{"formula": "monoclinic HfO₂", "case": "complex formed by Li at an interstitial site and Sr at the Hf position, charge 0, spin 1/2, about C1 symmetry, nucleus: O with 1 O at 2.11 Å and 4 Hf at 2.17 to 2.70 Å, with the most spin", "xc": "DD-PBE0 on HSE06 geometries", "remark": "this charge is never the stable one", "isotropic ¹⁷O hyperfine coupling a [MHz]": -76.3, "axial ¹⁷O hyperfine coupling b (A∥ = a + 2b) [MHz]": -87.6, "quadrupole coupling eQVzz/h of ¹⁷O [MHz]": -8.30, "net spin on the atom (in its Voronoi cell) [electrons]": 0.536}
{"formula": "MgO", "case": "complex formed by F at the O position and F at the O position, charge +1, spin 1/2, about D2h symmetry, nucleus: O with 6 Mg at 2.09 to 2.10 Å, 4.66 Å from the atom with the most spin, mean of 8 alike", "xc": "r2SCAN on HSE06 geometries", "remark": "this charge is never the stable one; in a test radical the isotropic part was over 25% off the all-electron value", "isotropic ¹⁷O hyperfine coupling a [MHz]": -11.3, "axial ¹⁷O hyperfine coupling b (A∥ = a + 2b) [MHz]": -0.13}
{"formula": "α-Al2O3", "sg": "R-3c", "case": "La on Al's site next to interstitial O, charge +2, spin 1, about C1 symmetry, nucleus: O with 1 O at 1.32 Å, 1 Al at 1.79 Å and 1 La at 2.52 Å, part of the defect, 3.96 Å from the atom with the most spin", "xc": "PBEsol on HSE06 geometries", "isotropic ¹⁷O hyperfine coupling a [MHz]": -10.6, "axial ¹⁷O hyperfine coupling b (A∥ = a + 2b) [MHz]": -36.7, "quadrupole coupling eQVzz/h of ¹⁷O [MHz]": 12.8, "net spin on the atom (in its Voronoi cell) [electrons]": 0.414}
{"formula": "rutile (O₂Ti)", "case": "Mn at the Ti position, charge 0, spin 3/2, about D2h symmetry, nucleus: O with 1 Mn at 1.93 Å and 2 Ti at 1.94 to 1.99 Å, 1.93 Å from the atom with the most spin, mean of 2 alike", "xc": "r2SCAN on HSE06 geometries", "remark": "in a test radical the isotropic part was over 25% off the all-electron value", "isotropic ¹⁷O hyperfine coupling a [MHz]": 0.88, "axial ¹⁷O hyperfine coupling b (A∥ = a + 2b) [MHz]": 1.96}
{"formula": "ordered Hf₀.₅Zr₀.₅O₂", "sg": "Pc, monoclinic", "case": "complex formed by an O interstitial and W at the Hf position, polar orthorhombic phase, Hf and Zr in alternate (001) planes, charge -1, spin 1/2, about C1 symmetry, nucleus: O with 1 W at 1.99 Å, 1 Hf at 2.11 Å and 1 Zr at 2.16 Å, part of the defect, 1.99 Å from the atom with the most spin", "xc": "DD-PBE0 on HSE06 geometries", "isotropic ¹⁷O hyperfine coupling a [MHz]": -5.33, "axial ¹⁷O hyperfine coupling b (A∥ = a + 2b) [MHz]": -8.33, "quadrupole coupling eQVzz/h of ¹⁷O [MHz]": -3.60, "net spin on the atom (in its Voronoi cell) [electrons]": 0.053}
{"formula": "alpha-quartz O₂Si", "sg": "P3₂21, trigonal", "case": "complex formed by Na at an interstitial site and N at the O position, charge +1, spin 1/2, about C1 symmetry, nucleus: O with 2 Si at 1.61 Å, 2.67 Å from the atom with the most spin", "xc": "PBEsol on HSE06 geometries", "isotropic ¹⁷O hyperfine coupling a [MHz]": -10.3, "axial ¹⁷O hyperfine coupling b (A∥ = a + 2b) [MHz]": -6.99, "quadrupole coupling eQVzz/h of ¹⁷O [MHz]": -4.85, "net spin on the atom (in its Voronoi cell) [electrons]": 0.041}
{"formula": "monoclinic Ga₂O₃", "case": "complex formed by F at the O position and Be at the Ga position, charge +1, spin 1/2, on the Ga site with 4 O at a mean 1.84 Å and the O site with 3 Ga at a mean 1.91 Å, about C1 symmetry, nucleus: O with 1 Be at 1.74 Å and 2 Ga at 1.93 to 2.13 Å, with the most spin", "xc": "r2SCAN on HSE06 geometries", "remark": "in a test radical the isotropic part was over 25% off the all-electron value", "isotropic ¹⁷O hyperfine coupling a [MHz]": -98.5, "axial ¹⁷O hyperfine coupling b (A∥ = a + 2b) [MHz]": -104}
{"formula": "monoclinic O₂Zr", "sg": "P2₁/c, monoclinic", "case": "Ti at the Zr position, charge -1, spin 1/2, about C1 symmetry, nucleus: O with 1 Ti at 2.03 Å and 2 Zr at 2.04 to 2.11 Å, 2.03 Å from the atom with the most spin", "xc": "PBEsol on HSE06 geometries", "isotropic ¹⁷O hyperfine coupling a [MHz]": 4.93, "axial ¹⁷O hyperfine coupling b (A∥ = a + 2b) [MHz]": -1.53, "quadrupole coupling eQVzz/h of ¹⁷O [MHz]": -1.13, "net spin on the atom (in its Voronoi cell) [electrons]": 0.014}